{"compound": "Y2Ni3CuAl4", "space_group": "P-4m2", "method": "r²SCAN", "interband part of Im ε(ω) at a photon energy of 3 eV": 7.7, "interband part of Im ε(ω) at a photon energy of 5 eV": 7.4}
{"compound": "AgInS2", "space_group": "R-3m", "method": "r²SCAN", "single-crystal elastic constant C11 [GPa]": 129, "single-crystal elastic constant C12 [GPa]": 56.2, "single-crystal elastic constant C13 [GPa]": 53.7, "single-crystal elastic constant C33 [GPa]": 106, "single-crystal elastic constant C44 [GPa]": 10.0, "single-crystal elastic constant C14 [GPa]": 2.9}
{"compound": "Si", "space_group": "P2_1/m", "method": "r²SCAN", "computed energy gap [eV]": 0.45, "lab value": "Si (Fd-3m): band gap = 1.17 eV (indirect)"}
{"compound": "Y3Pt3In2Sn", "space_group": "Amm2", "method": "r²SCAN", "EFG Vzz (In) [×10²¹ V/m²]": -5.59, "In-site field-gradient asymmetry parameter": 0.33, "magnitude of the In quadrupole coupling constant [MHz]": 104, "highest-frequency In NQR line [MHz]": 17.2, "EFG Vzz (Sn) [×10²¹ V/m²]": -8.27, "Sn-site field-gradient asymmetry parameter": 0.30}
{"compound": "elpasolite Cs2NaBiF6", "space_group": "Fm-3m", "method": "r²SCAN", "single-crystal elastic constant C11 [GPa]": 66.2, "single-crystal elastic constant C12 [GPa]": 22.2, "single-crystal elastic constant C44 [GPa]": 18.0}
{"compound": "La2O2(SO4)", "space_group": "C2/c", "method": "r2SCAN + SOC", "spin-orbit-induced spin splitting in the valence band [meV]": 0.00, "valence-band spin-splitting coefficient α [eV Å]": 0.00, "SOC-induced conduction-band spin splitting [meV]": 0.00, "conduction-band spin-splitting coefficient α [eV Å]": 0.00}
{"compound": "K2Cu3RhF12", "space_group": "C2", "method": "r²SCAN", "mh* (7° from c) [m0]": 20}
{"compound": "C16H20N6O8Zn", "space_group": "P-1", "method": "r2SCAN+rVV10", "enthalpy of formation [eV atom⁻¹]": -0.43}